Calculated properties

r2SCAN gives the 99Ru nuclear gamma resonance (NGR) spectrum of Y4RuCd [F-43m, no. 216] an isomer shift against Ru metal (Ru) of 0.25 mm/s, a quadrupole coupling (Ru) of 0.56 mm/s, a field gradient Vzz (Ru) of 7.27 ×10²¹ V/m² and a field gradient's asymmetry (Ru) of 0.00. r2SCAN gives the 99Ru nuclear gamma resonance (NGR) spectrum of filled skutterudite LaRu4As12 [Im-3, no. 204] an isomer shift against Ru metal (Ru) of -0.38 mm/s, a quadrupole coupling (Ru) of 0.46 mm/s, a field gradient Vzz (Ru) of 6.00 ×10²¹ V/m² and a field gradient's asymmetry (Ru) of 0.00. r2SCAN gives the 99Ru nuclear gamma resonance (NGR) spectrum of CaFeRuGe2 [I-4m2, no. 119] an isomer shift against Ru metal (Ru) of -0.42 mm/s, a quadrupole coupling (Ru) of 0.00 mm/s, a field gradient Vzz (Ru) of 0.025 ×10²¹ V/m² and a field gradient's asymmetry (Ru) of 0.00. r2SCAN predicts that the 99Ru nuclear gamma resonance (NGR) spectrum of La8RuIr5 [I-4, no. 82] has an isomer shift against Ru metal (Ru) of 0.15 mm/s, a quadrupole coupling (Ru) of -0.70 mm/s, a field gradient Vzz (Ru) of -9.09 ×10²¹ V/m² and a field gradient's asymmetry (Ru) of 0.00. r2SCAN predicts that the 99Ru nuclear gamma resonance (NGR) spectrum of Ti3Fe2Ru [P4/mmm, no. 123] has an isomer shift against Ru metal (Ru) of 0.09 mm/s, a quadrupole coupling (Ru) of 0.20 mm/s, a field gradient Vzz (Ru) of 2.54 ×10²¹ V/m² and a field gradient's asymmetry (Ru) of 0.00. r2SCAN predicts that the 99Ru nuclear gamma resonance (NGR) spectrum of MnNiRuSn [F-43m, no. 216] has an isomer shift against Ru metal (Ru) of -0.51 mm/s and a quadrupole coupling (Ru) of 0.00 mm/s. r2SCAN gives the 99Ru nuclear gamma resonance (NGR) spectrum of BaMgRuGa2 [P4/mmm, no. 123] an isomer shift against Ru metal (Ru) of -0.27 mm/s, a quadrupole coupling (Ru) of 0.14 mm/s, a field gradient Vzz (Ru) of 1.82 ×10²¹ V/m² and a field gradient's asymmetry (Ru) of 0.00. r2SCAN gives the 99Ru nuclear gamma resonance (NGR) spectrum of Sr2NiRuO6 [I4/m, no. 87] an isomer shift against Ru metal (Ru) of 0.25 mm/s, a quadrupole coupling (Ru) of -0.20 mm/s, a field gradient Vzz (Ru) of -2.53 ×10²¹ V/m² and a field gradient's asymmetry (Ru) of 0.00. r2SCAN predicts that the 99Ru nuclear gamma resonance (NGR) spectrum of CaLa2Ru [P21/m, no. 11] has an isomer shift against Ru metal (Ru) of 0.16 mm/s, a quadrupole coupling (Ru) of -0.71 mm/s, a field gradient Vzz (Ru) of -9.18 ×10²¹ V/m² and a field gradient's asymmetry (Ru) of 0.68. r2SCAN predicts that the 99Ru nuclear gamma resonance (NGR) spectrum of Ti3RuRh2 [P4/mmm, no. 123] has an isomer shift against Ru metal (Ru) of 0.02 mm/s, a quadrupole coupling (Ru) of -0.01 mm/s, a field gradient Vzz (Ru) of -0.115 ×10²¹ V/m² and a field gradient's asymmetry (Ru) of 0.00. r2SCAN predicts that the 99Ru Mössbauer spectrum of La2RuZn [Amm2] has an isomer shift against Ru metal (Ru) of 0.00 mm/s, a quadrupole coupling (Ru) of -0.95 mm/s, a field gradient Vzz (Ru) of -12.3 ×10²¹ V/m² and a field gradient's asymmetry (Ru) of 0.49. r2SCAN gives the 99Ru nuclear gamma resonance (NGR) spectrum of RuIrP [F-43m, no. 216] an isomer shift against Ru metal (Ru) of -0.50 mm/s and a quadrupole coupling (Ru) of 0.00 mm/s. r2SCAN+rVV10 predicts that the 99Ru nuclear gamma resonance (NGR) spectrum of RuHBr4 [C2/c, no. 15] has an isomer shift against Ru metal (Ru) of -0.66 mm/s, a quadrupole coupling (Ru) of -1.34 mm/s, a field gradient Vzz (Ru) of -17.3 ×10²¹ V/m² and a field gradient's asymmetry (Ru) of 0.04. r2SCAN predicts that the 99Ru nuclear gamma resonance (NGR) spectrum of Ca2RuPt3Si4 [P-4m2, no. 115] has an isomer shift against Ru metal (Ru) of -0.39 mm/s, a quadrupole coupling (Ru) of 0.06 mm/s, a field gradient Vzz (Ru) of 0.77 ×10²¹ V/m² and a field gradient's asymmetry (Ru) of 0.00. r2SCAN+rVV10 gives the 99Ru nuclear gamma resonance (NGR) spectrum of Ba2RuIrSi2 [P-4m2, no. 115] an isomer shift against Ru metal (Ru) of -0.35 mm/s, a quadrupole coupling (Ru) of 0.42 mm/s, a field gradient Vzz (Ru) of 5.36 ×10²¹ V/m² and a field gradient's asymmetry (Ru) of 0.00. r2SCAN predicts that the 99Ru nuclear gamma resonance (NGR) spectrum of RuPt4 [I4/m, no. 87] has an isomer shift against Ru metal (Ru) of -0.39 mm/s, a quadrupole coupling (Ru) of -0.04 mm/s, a field gradient Vzz (Ru) of -0.48 ×10²¹ V/m² and a field gradient's asymmetry (Ru) of 0.00. r2SCAN predicts that the 99Ru nuclear gamma resonance (NGR) spectrum of Ag2RuF8 [C2/m, no. 12] has an isomer shift against Ru metal (Ru) of 0.02 mm/s, a quadrupole coupling (Ru) of 0.23 mm/s, a field gradient Vzz (Ru) of 2.93 ×10²¹ V/m² and a field gradient's asymmetry (Ru) of 0.04. r2SCAN gives the 99Ru nuclear gamma resonance (NGR) spectrum of Ti2MoRu [P4/mmm, no. 123] an isomer shift against Ru metal (Ru) of 0.06 mm/s, a quadrupole coupling (Ru) of 0.24 mm/s, a field gradient Vzz (Ru) of 3.05 ×10²¹ V/m² and a field gradient's asymmetry (Ru) of 0.00. r2SCAN gives the 99Ru Mössbauer spectrum of Sc6RuSb2 [P-62m] an isomer shift against Ru metal (Ru) of 0.32 mm/s, a quadrupole coupling (Ru) of 0.61 mm/s, a field gradient Vzz (Ru) of 7.83 ×10²¹ V/m² and a field gradient's asymmetry (Ru) of 0.07. r2SCAN gives the 99Ru Mössbauer spectrum of Rb2K2RuO4 [C2/m] an isomer shift against Ru metal (Ru) of 0.41 mm/s, a quadrupole coupling (Ru) of 0.13 mm/s, a field gradient Vzz (Ru) of 1.66 ×10²¹ V/m² and a field gradient's asymmetry (Ru) of 0.37. r2SCAN predicts that the 99Ru nuclear gamma resonance (NGR) spectrum of GdRuC2 [Cmcm, no. 63] has an isomer shift against Ru metal (Ru) of -0.17 mm/s, a quadrupole coupling (Ru) of 0.67 mm/s, a field gradient Vzz (Ru) of 8.62 ×10²¹ V/m² and a field gradient's asymmetry (Ru) of 0.82. r2SCAN gives the 99Ru nuclear gamma resonance (NGR) spectrum of Hf3RuIr2 [Cmmm, no. 65] an isomer shift against Ru metal (Ru) of -0.13 mm/s, a quadrupole coupling (Ru) of -0.14 mm/s, a field gradient Vzz (Ru) of -1.78 ×10²¹ V/m² and a field gradient's asymmetry (Ru) of 0.07. r2SCAN predicts that the 99Ru nuclear gamma resonance (NGR) spectrum of RbPdRu2O8 [C2/m, no. 12] has an isomer shift against Ru metal (Ru) of 0.46 mm/s, a quadrupole coupling (Ru) of 0.42 mm/s, a field gradient Vzz (Ru) of 5.47 ×10²¹ V/m² and a field gradient's asymmetry (Ru) of 0.51. r2SCAN gives the 99Ru nuclear gamma resonance (NGR) spectrum of Ta5Mn4Ru [P4/mmm, no. 123] an isomer shift against Ru metal (Ru) of 0.02 mm/s, a quadrupole coupling (Ru) of 0.06 mm/s, a field gradient Vzz (Ru) of 0.73 ×10²¹ V/m² and a field gradient's asymmetry (Ru) of 0.00. r2SCAN predicts that the 99Ru nuclear gamma resonance (NGR) spectrum of Mg8Ru [I4/mmm, no. 139] has an isomer shift against Ru metal (Ru) of -0.57 mm/s, a quadrupole coupling (Ru) of -0.03 mm/s, a field gradient Vzz (Ru) of -0.36 ×10²¹ V/m² and a field gradient's asymmetry (Ru) of 0.00. r2SCAN+rVV10 predicts that the 99Ru nuclear gamma resonance (NGR) spectrum of RhRuTe6 [P-1, no. 2] has an isomer shift against Ru metal (Ru) of -0.52 mm/s, a quadrupole coupling (Ru) of -0.19 mm/s, a field gradient Vzz (Ru) of -2.48 ×10²¹ V/m² and a field gradient's asymmetry (Ru) of 0.72. r2SCAN predicts that the 99Ru nuclear gamma resonance (NGR) spectrum of RuOsSb4 [P2/m, no. 10] has an isomer shift against Ru metal (Ru) of -0.58 mm/s, a quadrupole coupling (Ru) of 1.14 mm/s, a field gradient Vzz (Ru) of 14.7 ×10²¹ V/m² and a field gradient's asymmetry (Ru) of 0.79. r2SCAN gives the 99Ru Mössbauer spectrum of SrRuIr2Ga4 [R-3m] an isomer shift against Ru metal (Ru) of -0.71 mm/s, a quadrupole coupling (Ru) of -0.23 mm/s, a field gradient Vzz (Ru) of -2.92 ×10²¹ V/m² and a field gradient's asymmetry (Ru) of 0.00. r2SCAN predicts that the 99Ru Mössbauer spectrum of Mo2RuSi [Immm] has an isomer shift against Ru metal (Ru) of -0.34 mm/s, a quadrupole coupling (Ru) of 0.64 mm/s, a field gradient Vzz (Ru) of 8.23 ×10²¹ V/m² and a field gradient's asymmetry (Ru) of 0.15. r2SCAN gives the 99Ru nuclear gamma resonance (NGR) spectrum of Sc8Ru2Pd [Imm2, no. 44] an isomer shift against Ru metal (Ru) of 0.19 mm/s, a quadrupole coupling (Ru) of 0.82 mm/s, a field gradient Vzz (Ru) of 10.6 ×10²¹ V/m² and a field gradient's asymmetry (Ru) of 0.23. r2SCAN predicts that the 99Ru Mössbauer spectrum of SrNiRu2O8 [C2/m] has an isomer shift against Ru metal (Ru) of 0.42 mm/s, a quadrupole coupling (Ru) of 0.38 mm/s, a field gradient Vzz (Ru) of 4.90 ×10²¹ V/m² and a field gradient's asymmetry (Ru) of 0.04. r2SCAN predicts that the 99Ru nuclear gamma resonance (NGR) spectrum of Ba2NdRuO6 [Fm-3m, no. 225] has an isomer shift against Ru metal (Ru) of 0.11 mm/s, a quadrupole coupling (Ru) of 0.00 mm/s, a field gradient Vzz (Ru) of 0.026 ×10²¹ V/m² and a field gradient's asymmetry (Ru) of 0.00.